Calculated properties

At the SOGGA11 level, Mo2CaO4 (I4_1/amd, #141) (+2.4% uniaxial deformation along [100]) shows a maximum site-projected spin moment of 1.243 μB, an E(ε) − E(0) of 5.563 meV atom⁻¹ and a uniaxial stress (+ tensile, − compressive) of 7.006 GPa.

According to HSE12s, SrMn2Sb2 (P-3m1) (remark: not the ground state; doubtful: it relaxed to a cell whose proportions differ from the given one's by over 8%) has a maximum site-projected spin moment of 4.773 μB.

At the r2SCAN meta-GGA level, TbNaO2 (I4_1/amd, #141) ((001) plane strained biaxially by -0.5%) shows a maximum site-projected spin moment of 5.885 μB, an E(ε) − E(0) of 0.528 meV atom⁻¹ and an average in-plane stress (tensile positive) of -1.234 GPa.

According to HSE06 hybrid DFT, Cu3NCl2I (Pm, #6) has a maximum site-projected spin moment of 0.548 μB.

At the r2SCAN meta-GGA level, PdNiF6 (R-3) (+0.75% shear strain between [0001] and [11-20]) shows a maximum site-projected spin moment of 1.702 μB, an E(ε) − E(0) of 0.122 meV atom⁻¹ and a stress in shear of 0.448 GPa.

According to HISS, ordered Mg0.5Cd0.5CoO2 (R3m, #160) (remark: not the ground state) has a maximum site-projected spin moment of 2.615 μB.

According to HSE06 hybrid DFT, Tl2VF4 (I4/mmm, #139) ((001) plane strained biaxially by +1.6%) has a maximum site-projected spin moment of 2.424 μB, an E(ε) − E(0) of 2.619 meV atom⁻¹ and an average in-plane stress (tensile positive) of 1.422 GPa.

At the WC level, Pb2FeNbO6 (Fm-3m) (remark: not the ground state) shows a maximum site-projected spin moment of 3.781 μB, a density of states within about 0.4 eV of the Fermi energy of 0.183 states/eV per atom and a spin polarisation near the Fermi level of -0.32 %. Experimentally, PbFe0.5Nb0.5O3 (alloy, rhombohedral perovskite, R3) has an ordered moment of 2.55 μB (polycrystal, for Fe, 4.2 K, neutron diffraction).

According to HSE06 hybrid DFT, MnRb2Cl5Br (I4mm, #107) has a maximum site-projected spin moment of 3.364 μB.

At the r2SCAN meta-GGA level, InMoOCl4 (C2, #5) shows a maximum site-projected spin moment of 0.455 μB.

According to r2SCAN meta-GGA, α-O (C2/m) (at 6 GPa) has a maximum site-projected spin moment of 0.830 μB.

According to PBEsol+SOC, InVF3 (Pm-3m, #221) has a maximum site-projected spin moment of 2.605 μB and a max. abs. orbital moment on a single atom of 0.040 μB.

According to HSE06 hybrid DFT, CrHgF6 (R-3, #148) has a maximum site-projected spin moment of 1.735 μB.

According to LDA+U, manganese monoxide (Cmc2_1, #36) ((001) plane strained biaxially by -3%) has a maximum site-projected spin moment of 4.429 μB, an E(ε) − E(0) of 9.850 meV atom⁻¹ and an average in-plane stress (tensile positive) of -4.077 GPa. In experiments on unstrained MnO (Fm-3m), the ordered moment is 4.79 μB (for Mn).

According to HSE06 hybrid DFT, RhKF6 (R-3, #148) (under an applied pressure of 15 GPa) has a maximum site-projected spin moment of 1.161 μB.

At the HSE06 hybrid DFT level, MnCd2I6 (P-31m, #162) (at the lattice parameters of Ca2MnI6) shows a maximum site-projected spin moment of 4.563 μB.

According to r²SCAN+rVV10, Mg2NiO3 (Immm) has a maximum site-projected spin moment of 1.634 μB.

At the DFT (PBEsol) level, MoGaO3 (P21/m) (remark: not the ground state) shows a maximum site-projected spin moment of 1.853 μB.

According to PBEsol0, Ca2MnO3 (P-3m1) has a maximum site-projected spin moment of 4.465 μB.

According to SCAN, CuSrBr4 (I4/mcm, #140) has a maximum site-projected spin moment of 0.501 μB.

At the LDA+U level, Ba2SrNiO4 (C2/c) shows a maximum site-projected spin moment of 1.437 μB.

According to LDA+U, CuCs3F6 (P-1, #2) has a maximum site-projected spin moment of 1.089 μB.

According to MGGAC, Ga3GdO6 (R3, #146) (-1.2% uniaxial deformation along [0001]) has a maximum site-projected spin moment of 6.795 μB.

According to LDA+U, VHfSi2O7 (C2, #5) (under an applied pressure of 4.5 GPa) has a maximum site-projected spin moment of 2.701 μB.

According to PBEsol+U, ULi3O4 (I4/mmm, #139) (+3% uniaxial deformation along [100]) has a maximum site-projected spin moment of 0.809 μB, an E(ε) − E(0) of 5.465 meV atom⁻¹ and a uniaxial stress (+ tensile, − compressive) of 5.366 GPa.

According to HSE06 hybrid DFT, Sc2TmO4I (P4/mmm, #123) has a maximum site-projected spin moment of 1.974 μB.

According to HSE06 hybrid DFT, WCrF6 (R-3, #148) has a maximum site-projected spin moment of 2.511 μB.

According to r2SCAN meta-GGA, RuNbK2O6 (P4/mmm, #123) (remark: doubtful) has a maximum site-projected spin moment of 1.538 μB.

At the r²SCAN0 level, MnCaTe2O8 (C2/m, #12) shows a maximum site-projected spin moment of 2.749 μB.

At the HSEsol level, MoZrS3Te (P3m1, #156) (under an applied pressure of 4 GPa) shows a maximum site-projected spin moment of 0.324 μB.

At the N12 level, AlZnSm2 (Cmmm, #65) shows a maximum site-projected spin moment of 5.541 μB.

According to r²SCAN+rVV10, Sr2CoI6 (C2/m, #12) has a maximum site-projected spin moment of 2.556 μB.